At the r2SCAN with a full core hole level, an O atom (neighbours Ga at 1.84 Å (which has 4 O), Zn at 2.00 Å (4 O), In at 2.11 Å (5 O)) in a-InGaZnO4 model prepared by cooling at 270 K/ps (quenched structure 1, no defects, broadening of 1 eV, energy axis shifted so the ZnO peak matches experiment) (remark: such values missed their lab check; a learned potential made the glass) shows a X-ray absorption onset E_onset at the O K edge (0.25 Mb criterion) of 531.75 eV, an O K-edge XAS centroid (528–548 eV) of 538.60 eV, an oxygen K-edge absorption peak energy (1st of 3 peaks) of 535.0 eV, an O K-edge absorption peak energy (2nd of 3 peaks) of 537.4 eV and a position of the 3rd of 3 oxygen K-edge X-ray absorption peaks of 545.1 eV.